{"compound": "Ni5Al3", "space_group": "Cmmm", "system": "O at a vacancy of Ni near Ni on Al's site, replacing one 4j Al atom, with the a axis shorter than b", "method": "r2SCAN + defect scattering theory", "remark": "not checked against measurements; probably only metastable against splitting into two defects", "average residual resistivity per at.% over crystal directions, dilute limit [μΩ cm per at.%]": 41.4, "a-axis residual resistivity per atomic percent in the dilute limit [μΩ cm per at.%]": 31.5, "specific residual resistivity along the b axis (dilute limit) [μΩ cm per at.%]": 61.5, "Δρ_0,c per at.% in the dilute limit [μΩ cm per at.%]": 31.1}
{"compound": "inward diffusion of O at the Si-terminated ZrSi2(021) surface", "system": "axes c < a < b, the most weakly bound atom of an adsorbed layer of 9.8 O atoms/nm² (6 per cell), with the others left on the surface, from its most stable site on the surface to that up to 2.58 Å deep", "method": "r2SCAN+rVV10 on rescaled rev-vdW-DF2 geometries", "remark": "not checked against measurements; magnetic, but relaxed without spin", "ZPE-uncorrected overall barrier [eV]": 0.94}
{"compound": "Mg_Ga near the a-SiO2/a-InGaZnO4 interface", "system": "a-InGaZnO4 side of interface 1, d = 2.7 Å", "method": "HISS", "remark": "one site in one model; involves a charge at which the stack's own anions bond to each other; the same calculation in HSE06 missed its lab check", "E_t − E_v (+1/-1), a-InGaZnO4 [eV]": 1.55}
{"compound": "HfSiO4", "space_group": "I41/amd", "system": "Mn on Hf's site, charge -2, spin 5/2, about D2d symmetry, nucleus: Si with 4 O at 1.60 to 1.64 Å, 3.0 Å from the atom with the most spin, mean of 2 alike", "method": "DFT-HSE06", "remark": "the isotropic part lacks core polarization", "smallest-magnitude principal value of the ²⁹Si hyperfine tensor [MHz]": 0.62, "median-magnitude eigenvalue of A(²⁹Si) [MHz]": 0.78, "²⁹Si principal hyperfine coupling constant of largest magnitude [MHz]": -0.93}
{"compound": "Cu6 cluster on H-terminated Si(111) (one H per top Si atom)", "system": "lowest-energy isomer identified, without surface reaction", "method": "DFT-PBEsol", "remark": "the same calculation in r2SCAN+rVV10 missed its lab check; an atom lies within the surface; includes the cost of raising sunken adatoms to the surface; includes a change of depth between the clusters; a larger cell may hold a lower, longer shape; rests on an intact structure that is metastable against reacting with the surface", "reaction energy for cluster(N) → cluster(N−1) + isolated adatom, all adsorbed [eV]": 1.01}
{"compound": "product complex of the gas-phase reaction Ru(dmpd)2 + SiH(NH2)3 → RuH(dmpd) + Si(NH2)3(CH(C(CH2)(CH3))2)", "system": "singlet; second reactant: a molecular model of a hydride on nitride; surface modeled: silicon nitride; dmpd: 2,4-dimethylpentadienyl", "method": "r2SCAN-D4//ωB97X-D3(BJ)", "remark": "not checked against measurements", "H_rel (298 K, separated reactants as zero) [kJ/mol]": -3.9}
{"compound": "vitreous Hf2Si2O5N2", "system": "reaction Si-O + HBr → Si-Br + H-O of one molecule with one Si-O bond, one bond chosen as representative, 1.67 Å long, coordination 2 O + 2 N at the attacked Si and 2 Si at the leaving O, angle at that O 129°", "method": "r2SCAN on r2SCAN+rVV10 geometries", "remark": "the same calculation in r2SCAN+rVV10 missed its lab check on reaction energies; a learned potential made the glass; other bonds change too; the search is unsure in glasses with a metal", "ΔE_rxn (vs. free molecule + empty glass, negative = favourable) [eV]": 1.71}
{"compound": "amorphous oxide with a metal composition of In:Ga:Zn = 2:1:2", "system": "In atom (bonded to 4 O at 2.00 to 2.10 Å) (the lower in coupling of 2 such), undefected host, quenched structure no. 6", "method": "r2SCAN with semicore states", "remark": "such values missed their lab check, which had only other elements; a learned potential made the glass", "¹¹⁵In nuclear quadrupole coupling constant (C_Q) [MHz]": -271}